1. amorphous Si₃N₄ surface with 4.3 NH₂ nm⁻² and 4.3 NH nm⁻², reaction [C5H7O2]* + HfCpCl3 → Cl* + [C5H7O2]Hf(C5H5)Cl2 (HfCpCl3 = trichloro(cyclopentadienyl)hafnium) at a full inhibitor layer of acetylacetone (enol) (bound by Hacac + NH2* → C5H7O2* + NH3; 3.4 per nm²), less one molecule per cell,, A = 1.16 nm², P = 10 Pa: transition-state theory on optB88-vdW//r2SCAN+rVV10 (remark: not checked against measurements; its edge-sharing tetrahedra may be unusually reactive; one patch of a glass that a learned potential made; the slab has a lower form; with estimated vibrations) log10 of the net rate per site in s⁻¹ at 150 °C, for this reaction in the absence of competing ones -17.7, log10 of the net rate per site in s⁻¹ at 250 °C, for this reaction in the absence of competing ones -15.1, log10 of the net rate per site in s⁻¹ at 350 °C, for this reaction in the absence of competing ones -13.2
2. clean Ru(0001) surface, reaction [C6H17N2Si]* + HfCl4 → Cl* + [C6H17N2Si]HfCl3* at a full inhibitor layer of bis(dimethylamino)dimethylsilane (bound by SiMe2(NMe2)2 → SiC6H17N2* + ½ H2; 1.9 per nm²), A = 1.57 nm², P = 10 Pa: transition-state theory on r2SCAN+rVV10 (remark: not checked against measurements; from a constrained structure, not a true saddle; the constraint may raise the top; the product can fall back, so it assumes a further step that takes 1 s; with estimated vibrations) log10 of the net rate per site in s⁻¹ at 150 °C, for this reaction in the absence of competing ones -5.6, log10 of the net rate per site in s⁻¹ at 250 °C, for this reaction in the absence of competing ones -7.0, log10 of the net rate per site in s⁻¹ at 350 °C, for this reaction in the absence of competing ones -8.0
3. clean TiN (100) facet, reaction Ru(PhEt)(Et-chd) → Ru(PhEt)* + Et-chd* (Ru(PhEt)(Et-chd) = (1-ethyl-1,4-cyclohexadiene)(ethylbenzene)ruthenium) at a full inhibitor layer of acetic acid (bound by AcOH → C2H3O2* + ½ H2; 5.6 per nm²), A = 1.78 nm², P = 10 Pa: transition-state theory on optB88-vdW//r2SCAN+rVV10 (remark: not checked against measurements; a structure isn't fully relaxed; from a constrained structure, not a true saddle; its electronic state is in doubt; the final products' energy is unknown; with estimated vibrations) log10 of the net rate per site in s⁻¹ at 150 °C, for this reaction in the absence of competing ones -50.0, log10 of the net rate per site in s⁻¹ at 250 °C, for this reaction in the absence of competing ones -40.7, log10 of the net rate per site in s⁻¹ at 350 °C, for this reaction in the absence of competing ones -34.4
4. model SiOCH: methylated a-SiO₂, 2.8 Si-CH₃ nm⁻², 1.4 OH nm⁻², reaction O-H* + BCl3 → O-BCl2* + HCl, A = 1.45 nm², P = 10 Pa: transition-state theory on HSE06-D3(BJ)//r2SCAN+rVV10 (remark: r2SCAN+rVV10 missed its lab check on sticking probabilities; one patch of a glass that a learned potential made; the slab may have a lower form) log10 of the net rate per site in s⁻¹ at 150 °C, for this reaction in the absence of competing ones -0.8, log10 of the net rate per site in s⁻¹ at 250 °C, for this reaction in the absence of competing ones -0.6, log10 of the net rate per site in s⁻¹ at 350 °C, for this reaction in the absence of competing ones -0.5, log10 of the net rate per site in s⁻¹ at 450 °C, for this reaction in the absence of competing ones -0.3
5. amorphous Al₂O₃ surface with an OH density of 7.2 nm⁻², reaction O-H* + SiMe3(NEt2) → O-SiMe3* + HNEt2 (SiMe3(NEt2) = (diethylamino)trimethylsilane), A = 1.11 nm², P = 10 Pa: transition-state theory on r2SCAN+rVV10 (remark: this method missed its lab check on sticking probabilities; one patch of a glass that a learned potential made; the slab has a lower form) log10 of the net rate per site in s⁻¹ at 150 °C, for this reaction in the absence of competing ones -3.0, log10 of the net rate per site in s⁻¹ at 250 °C, for this reaction in the absence of competing ones -3.2, log10 of the net rate per site in s⁻¹ at 350 °C, for this reaction in the absence of competing ones -3.2, log10 of the net rate per site in s⁻¹ at 450 °C, for this reaction in the absence of competing ones -3.3
6. amorphous HfO₂ surface with an OH density of 6.7 nm⁻², reaction Hf(NEtMe)4 → HfC12H32N4(H)* (in which the surface's O-H bond parts, with what it took from the surface in brackets; Hf(NEtMe)4 = tetrakis(ethylmethylamido)hafnium) at a full inhibitor layer of (dimethylamino)trimethylsilane (bound by SiMe3(NMe2) + H* → SiC3H9* + C2H7N; 2.5 per nm²), less one molecule per cell,, A = 1.19 nm², P = 10 Pa: transition-state theory on HSE06-D3(BJ)//r2SCAN+rVV10 (remark: not checked against measurements; a product has no bond to the surface, and might desorb; crowded by its periodic images; one patch of a glass that a learned potential made; the product can fall back, so it assumes a further step that takes 1 s; with estimated vibrations) log10 of the net rate per site in s⁻¹ at 150 °C, for this reaction in the absence of competing ones -6.9, log10 of the net rate per site in s⁻¹ at 250 °C, for this reaction in the absence of competing ones -9.4, log10 of the net rate per site in s⁻¹ at 350 °C, for this reaction in the absence of competing ones -11.1
7. OH-terminated a-Ta₂O₅ (4.7 groups/nm²) following O–H* + Ru(tmm)(CO)₃(g) → O–Ru(CO)₃(tmm·H)*, reaction Ru(CO)3(tmm·H)* + H2 → RuH(CO)3* + tmm·H2, A = 1.27 nm², P = 10 Pa: transition-state theory on rev-vdW-DF2//r2SCAN+rVV10 (remark: not checked against measurements; one patch of a glass that a learned potential made; the slab has a lower form; with estimated vibrations) log10 of the net rate per site in s⁻¹ at 150 °C, for this reaction in the absence of competing ones -10.5, log10 of the net rate per site in s⁻¹ at 250 °C, for this reaction in the absence of competing ones -8.0, log10 of the net rate per site in s⁻¹ at 350 °C, for this reaction in the absence of competing ones -6.2, log10 of the net rate per site in s⁻¹ at 450 °C, for this reaction in the absence of competing ones -5.0
8. clean W(110) surface, reaction HfCl4 → HfCl3* + Cl* at a full inhibitor layer of 2,2,6,6-tetramethyl-3,5-heptanedione (enol) (bound by Hthd → C11H19O2* + ½ H2; 1.3 per nm²), less one molecule per cell,, A = 1.48 nm², P = 10 Pa: transition-state theory on optB88-vdW//r2SCAN+rVV10 (remark: not checked against measurements; the product can fall back, so it assumes a further step that takes 1 s; with estimated vibrations) log10 of the net rate per site in s⁻¹ at 150 °C, for this reaction in the absence of competing ones -2.0, log10 of the net rate per site in s⁻¹ at 250 °C, for this reaction in the absence of competing ones -1.5, log10 of the net rate per site in s⁻¹ at 350 °C, for this reaction in the absence of competing ones -1.2
9. clean Mo(110) surface, reaction Mo(NtBu)2(NMe2)2 → Mo(NtBu)2(NMe2)* + NMe2* (Mo(NtBu)2(NMe2)2 = bis(tert-butylimido)bis(dimethylamido)molybdenum) at a full inhibitor layer of butanal (bound by butanal → C4H7O* + ½ H2; 5.9 per nm²), less one molecule per cell,, A = 1.54 nm², P = 10 Pa: transition-state theory on r2SCAN+rVV10 (remark: not checked against measurements; a structure isn't fully relaxed; from a constrained structure, not a true saddle; the final products' energy is unknown; with estimated vibrations) log10 of the net rate per site in s⁻¹ at 150 °C, for this reaction in the absence of competing ones -61.3, log10 of the net rate per site in s⁻¹ at 250 °C, for this reaction in the absence of competing ones -51.0, log10 of the net rate per site in s⁻¹ at 350 °C, for this reaction in the absence of competing ones -44.0
10. clean Cu(111) surface, reaction SiH3(NiPr2) → SiH2(NiPr2)* + H* (SiH3(NiPr2) = (diisopropylamino)silane) at a full inhibitor layer of aniline (bound by aniline → C6H6N* + ½ H2; 5.4 per nm²), less one molecule per cell,, A = 1.48 nm², P = 10 Pa: transition-state theory on r2SCAN+rVV10 (remark: not checked against measurements; assumes that the H is carried off; from a constrained structure, not a true saddle; with estimated vibrations) log10 of the net rate per site in s⁻¹ at 150 °C, for this reaction in the absence of competing ones -21.8, log10 of the net rate per site in s⁻¹ at 250 °C, for this reaction in the absence of competing ones -17.9, log10 of the net rate per site in s⁻¹ at 350 °C, for this reaction in the absence of competing ones -15.2